RuNbO4 [P2_1/c] by GGA-PBEsol (remark: doubtful) → density of electronic states g(E) within roughly 0.4 eV on either side of the Fermi level 0.590 states/eV per atom, DOS spin polarization near E_F -12.78 %